DFT results

Crystal & Symmetry & Case & Method & Remark & E_surf [J/m2] \\
\hline
K3BAs2 & C2/c & (110) surface, 12.6 Å film & PET-OMat-S+D3(BJ) (machine-learned potential) & - & 0.34 \\
Cu8Al3 & C2/m & (100) surface plane, 4.0-Å-thick slab & DFT (PBEsol) & - & 1.94 \\
MgMnGe & P4/nmm & (100) surface, 7.7 Å film & DFT-LDA & doubtful: it includes the strain energy of another functional's geometry & 1.57 \\
Ta2RuFe3 & P6_3/mmc & (10-10) surface plane, 12.4-Å-thick slab & DFT-LDA & doubtful: it includes the strain energy of another functional's geometry & 3.33 \\
Ca4N2BrI & R-3m & (11-20) surface plane, 3.7-Å-thick slab & HSE06 hybrid DFT & - & 0.47 \\
La8PtAu2 & C2/m & (110) surface plane, 15.0-Å-thick slab & HSE06 hybrid DFT & doubtful: it includes the strain energy of another functional's geometry & 0.82 \\
Pb4SnSe2Te3 & Cm & (010) surface plane, 4.4-Å-thick slab & DFT (PBEsol) & - & 0.26 \\
Ti2VMoC4 & R3m & (11-20) surface plane, 7.5-Å-thick slab & r2SCAN meta-GGA & - & 3.20 \\